L21 VNi2Al | PBEsol+DMFT | max. long-lived d moment (PM state) 0.482 μ_B | maximum short-time (τ = 0) d-shell moment 1.952 μ_B | quasiparticle mass renormalization 1.464
ordered Hf0.5Zr0.5S2 (P-3m1) | LDA | ΔE_f -1.70 eV per atom
ordered Ta3Te1.5S0.5 (Amm2) | rVV10 | compression modulus 63 GPa
PtSSe (R-3m), +1.8% shear strain between [1-100] and [0001] | HSE06+D3(BJ) | calculated electronic band gap 0.19 eV
Rb2NaP (P63/mmc), +1.5% biaxial strain in the (0001) plane, other dimensions held | HSE06 | lowest zone-center optical phonon frequency (negative if imaginary) 48.53 cm^-1
ZrTi2Pt3Si3 (P3m1), -1% biaxial strain in the (0001) plane | SCAN+rVV10 | strain-induced change in total energy 3.934 meV per atom | half-trace of the in-plane stress tensor (compression negative) -3.464 GPa
AuGeSiP3 (Cm) | PBEsol | lowest zone-center optical phonon frequency (negative if imaginary) 34.30 cm^-1
ordered Mg2PdGa0.5Al0.5 (P-6m2) | SevenNet-l3i5 (machine-learned potential) | lowest zone-center optical phonon frequency (negative if imaginary) 54.71 cm^-1
Ba4Pt2ZnCuSb4 (Imm2), -3% uniaxial strain along [001] | r²SCAN | electronic DOS in a window of about ±0.4 eV centered on the Fermi energy 0.229 states/eV per atom | strain-induced change in total energy 7.982 meV per atom | σ_uniaxial (tensile > 0) -2.881 GPa
δ-Al3Ni2 (P-3m1) | r²SCAN | lattice parameter along the a axis 4.006 Å | lattice parameter c 4.863 Å | crystal density 4.873 g cm⁻³ | average distance from each atom to its closest neighbor 2.420 Å; vs expt.: a = 4.036, c = 4.9 Å (Ni2Al3 type), density = 4.787 g/cm³ (X-ray)
NbCuNi6 (Cmmm), -3% biaxial strain in the (001) plane | HSE06 | calculated electronic band gap 0.00 eV
tin sesquiselenide (C2/m) | rVV10 | electronic DOS in a window of about ±0.4 eV centered on the Fermi energy 0.494 states/eV per atom
ordered W0.125Mo0.875 (Cmmm) | r²SCAN | EPC constant λ 0.396 | electron mean free path λ (300 K) 13.35 nm
Mo8SiGe3 (P422) | AM05 | cell volume per atom 14.8 Å3/atom
LaAu2Zn2 (I4/mmm) | PBEsol | ΔE_f -0.55 eV per atom
α-quartz SiO2 (P3221), +2% biaxial strain in the (0001) plane | HSE06 | calculated electronic band gap 7.68 eV; vs expt.: unstrained SiO2 (quartz, P3121): band gap = 9.0 eV (approximate)